Formula; Symmetry; Method; Remark; Result
Y4Ir7Ge6; Im-3m; HSE06 hybrid DFT; -; mean density of states in a window of roughly ±0.4 eV centred on E_F 0.284 states/eV per atom
MoAl; Fd-3m; TM; doubtful; mean Fermi velocity ⟨v_F⟩ 4.427 10⁵ m/s